Simulation summary

crystal; system; functional; remark; result
free-standing (100) slab of monoclinic (P21/c) HfO2 with 6 cation layers; with 2 × (O added as a peroxide) on each face per 27 Å² cell; r2SCAN+rVV10; not checked against measurements; "interlayer relaxation between cation layers 1 and 2 relative to the bulk (numbered from the surface, averaged over both faces) 2.5 %; interlayer relaxation between cation layers 2 and 3 relative to the bulk (numbered from the surface, averaged over both faces) 0.1 %; interlayer relaxation between cation layers 3 and 4 relative to the bulk (numbered from the surface, averaged over both faces) 0.3 %"
isolated slab with 8 metal-atom layers built from bulk ferroelectric Pca21 ZrO2 in the (100) orientation; polar axis c, with 2 × (O replaced by 2 F) on each face per 26 Å² cell; r2SCAN+rVV10; not checked against measurements; "interlayer relaxation between cation layers 1 and 2 relative to the bulk (numbered from the surface, averaged over both faces) 1.0 %; interlayer relaxation between cation layers 2 and 3 relative to the bulk (numbered from the surface, averaged over both faces) -0.1 %; interlayer relaxation between cation layers 3 and 4 relative to the bulk (numbered from the surface, averaged over both faces) -0.1 %; interlayer relaxation between cation layers 4 and 5 relative to the bulk (numbered from the surface, averaged over both faces) -0.1 %"
free-standing (-101) slab of monoclinic (P21/c) Hf0.5Zr0.5O2 with 8 cation layers; Hf and Zr in alternate planes, with 2 H2O taken up on each face per 35 Å² cell; r2SCAN+rVV10; not checked against measurements; "interlayer relaxation between cation layers 1 and 2 relative to the bulk (numbered from the surface, averaged over both faces) -4.2 %; interlayer relaxation between cation layers 2 and 3 relative to the bulk (numbered from the surface, averaged over both faces) 1.9 %; interlayer relaxation between cation layers 3 and 4 relative to the bulk (numbered from the surface, averaged over both faces) 0.1 %; interlayer relaxation between cation layers 4 and 5 relative to the bulk (numbered from the surface, averaged over both faces) -0.1 %"